First-principles data

At the r²SCAN level, Yb2Pd3Ga9 (C2/c) shows an imaginary part of the interband dielectric function at 3 eV of 16 and an imaginary part of the interband dielectric function at 5 eV of 8.0. According to r²SCAN, La2Rh4SnP3 (P-4m2) has an imaginary part of the interband dielectric function at 3 eV of 10 and an imaginary part of the interband dielectric function at 5 eV of 11. At the r²SCAN level, CuAu3Ge (P21/m) shows an imaginary part of the interband dielectric function at 0.5 eV of 52, an imaginary part of the interband dielectric function at 0.75 eV of 50, an imaginary part of the interband dielectric function at 1 eV of 48, an imaginary part of the interband dielectric function at 1.25 eV of 44, an imaginary part of the interband dielectric function at 1.5 eV of 34 and an imaginary part of the interband dielectric function at 2 eV of 24. According to r²SCAN, Y2Pd4Al5 (Fmmm) has an imaginary part of the interband dielectric function at 0.5 eV of 71, an imaginary part of the interband dielectric function at 0.75 eV of 44, an imaginary part of the interband dielectric function at 1 eV of 38, an imaginary part of the interband dielectric function at 1.25 eV of 28, an imaginary part of the interband dielectric function at 1.5 eV of 25 and an imaginary part of the interband dielectric function at 2 eV of 16. At the r²SCAN level, Nb2VB6 (P6/mmm) shows an imaginary part of the interband dielectric function at 0.5 eV of 119, an imaginary part of the interband dielectric function at 0.75 eV of 65, an imaginary part of the interband dielectric function at 1 eV of 42, an imaginary part of the interband dielectric function at 1.25 eV of 30, an imaginary part of the interband dielectric function at 1.5 eV of 23 and an imaginary part of the interband dielectric function at 2 eV of 15. According to r²SCAN, Ca5IrAu2 (Pbam) has an imaginary part of the interband dielectric function at 0.5 eV of 62, an imaginary part of the interband dielectric function at 0.75 eV of 46, an imaginary part of the interband dielectric function at 1 eV of 34, an imaginary part of the interband dielectric function at 1.25 eV of 25, an imaginary part of the interband dielectric function at 1.5 eV of 17 and an imaginary part of the interband dielectric function at 2 eV of 12. At the r²SCAN level, V3Mn (R-3m) shows an imaginary part of the interband dielectric function at 0.5 eV of 76, an imaginary part of the interband dielectric function at 0.75 eV of 50, an imaginary part of the interband dielectric function at 1 eV of 60, an imaginary part of the interband dielectric function at 1.25 eV of 53, an imaginary part of the interband dielectric function at 1.5 eV of 40 and an imaginary part of the interband dielectric function at 2 eV of 33. At the r²SCAN level, MnFe4SiB2 (I4/mcm) shows an imaginary part of the interband dielectric function at 0.5 eV of 61, an imaginary part of the interband dielectric function at 0.75 eV of 45, an imaginary part of the interband dielectric function at 1 eV of 37, an imaginary part of the interband dielectric function at 1.25 eV of 29, an imaginary part of the interband dielectric function at 1.5 eV of 25 and an imaginary part of the interband dielectric function at 2 eV of 21. According to r²SCAN, Mg2TiRh2 (Cmmm) has an imaginary part of the interband dielectric function at 3 eV of 16 and an imaginary part of the interband dielectric function at 5 eV of 7.2. According to r²SCAN, Mn4Co2GeSi (P-4m2) has an imaginary part of the interband dielectric function at 0.5 eV of 18, an imaginary part of the interband dielectric function at 0.75 eV of 42, an imaginary part of the interband dielectric function at 1 eV of 33, an imaginary part of the interband dielectric function at 1.25 eV of 32, an imaginary part of the interband dielectric function at 1.5 eV of 28 and an imaginary part of the interband dielectric function at 2 eV of 28. According to r²SCAN, Na4AuTl (Fmmm) has an imaginary part of the interband dielectric function at 3 eV of 3.1 and an imaginary part of the interband dielectric function at 5 eV of 1.8. At the r²SCAN level, CaPdCuGa (R3m) shows an imaginary part of the interband dielectric function at 0.5 eV of 25, an imaginary part of the interband dielectric function at 0.75 eV of 8.2, an imaginary part of the interband dielectric function at 1 eV of 5.7, an imaginary part of the interband dielectric function at 1.25 eV of 11, an imaginary part of the interband dielectric function at 1.5 eV of 5.3 and an imaginary part of the interband dielectric function at 2 eV of 2.9. According to r²SCAN, Ti3NiIr2In2Ga (Amm2) has an imaginary part of the interband dielectric function at 3 eV of 20 and an imaginary part of the interband dielectric function at 5 eV of 10. According to r2SCAN+U, Ba6UO8 (Fm-3m) has an imaginary part of the interband dielectric function at 3 eV of 0.25 and an imaginary part of the interband dielectric function at 5 eV of 1.4. According to r²SCAN, Y4Au2Zn (R-3m) has an imaginary part of the interband dielectric function at 0.5 eV of 86, an imaginary part of the interband dielectric function at 0.75 eV of 39, an imaginary part of the interband dielectric function at 1 eV of 31, an imaginary part of the interband dielectric function at 1.25 eV of 22, an imaginary part of the interband dielectric function at 1.5 eV of 15 and an imaginary part of the interband dielectric function at 2 eV of 8.8. At the r²SCAN level, Sr2MgPt2In3 (Cm) shows an imaginary part of the interband dielectric function at 3 eV of 13 and an imaginary part of the interband dielectric function at 5 eV of 3.7. According to r²SCAN, ZrPTe (Immm) has an imaginary part of the interband dielectric function at 0.5 eV of 24, an imaginary part of the interband dielectric function at 0.75 eV of 16, an imaginary part of the interband dielectric function at 1 eV of 16, an imaginary part of the interband dielectric function at 1.25 eV of 14, an imaginary part of the interband dielectric function at 1.5 eV of 10 and an imaginary part of the interband dielectric function at 2 eV of 11. At the r²SCAN level, V3CrRu4 (Pmmm) shows an imaginary part of the interband dielectric function at 0.5 eV of 87, an imaginary part of the interband dielectric function at 0.75 eV of 59, an imaginary part of the interband dielectric function at 1 eV of 42, an imaginary part of the interband dielectric function at 1.25 eV of 38, an imaginary part of the interband dielectric function at 1.5 eV of 35 and an imaginary part of the interband dielectric function at 2 eV of 36. At the r²SCAN level, La2CuIn (Fm-3m) shows an imaginary part of the interband dielectric function at 0.5 eV of 39, an imaginary part of the interband dielectric function at 0.75 eV of 67, an imaginary part of the interband dielectric function at 1 eV of 35, an imaginary part of the interband dielectric function at 1.25 eV of 28, an imaginary part of the interband dielectric function at 1.5 eV of 25 and an imaginary part of the interband dielectric function at 2 eV of 19. According to r²SCAN, Ba2Ga3Al6 (P-62m) has an imaginary part of the interband dielectric function at 3 eV of 20 and an imaginary part of the interband dielectric function at 5 eV of 4.6. At the r²SCAN level, LaIrAuGe2 (P4/nmm) shows an imaginary part of the interband dielectric function at 0.5 eV of 48, an imaginary part of the interband dielectric function at 0.75 eV of 35, an imaginary part of the interband dielectric function at 1 eV of 28, an imaginary part of the interband dielectric function at 1.25 eV of 26, an imaginary part of the interband dielectric function at 1.5 eV of 18 and an imaginary part of the interband dielectric function at 2 eV of 11. According to r²SCAN, La2ScRh4Sn3 (P-4m2) has an imaginary part of the interband dielectric function at 0.5 eV of 62, an imaginary part of the interband dielectric function at 0.75 eV of 38, an imaginary part of the interband dielectric function at 1 eV of 32, an imaginary part of the interband dielectric function at 1.25 eV of 21, an imaginary part of the interband dielectric function at 1.5 eV of 15 and an imaginary part of the interband dielectric function at 2 eV of 17. At the r²SCAN level, PtAlGe (F-43m) shows an imaginary part of the interband dielectric function at 3 eV of 10 and an imaginary part of the interband dielectric function at 5 eV of 7.0. According to r²SCAN, YHfAl (P4/nmm) has an imaginary part of the interband dielectric function at 0.5 eV of 61, an imaginary part of the interband dielectric function at 0.75 eV of 30, an imaginary part of the interband dielectric function at 1 eV of 32, an imaginary part of the interband dielectric function at 1.25 eV of 31, an imaginary part of the interband dielectric function at 1.5 eV of 27 and an imaginary part of the interband dielectric function at 2 eV of 14.